| formula | symmetry | case | functional | cell volume per atom [Å3/atom] |
|---|---|---|---|---|
| Sc3Rh2Ag | P4/mmm | - | MACE-MPA-0 (machine-learned potential) | 18.0 |
| strontium calcium tin sulfide (Sr₃Ca₃SnS₈) | R3̄m, #166 | - | r²SCAN+D3(BJ)-ATM | 25.9 |
| B27 TiSi | - | - | r²SCAN+D3(BJ) | 14.5 |
| cesium thallium fluoride (Cs₃TlF₄) | R3m, #160 | (0001)-plane biaxial strain: -2% | hybrid DFT (HSE06) | 26.9 |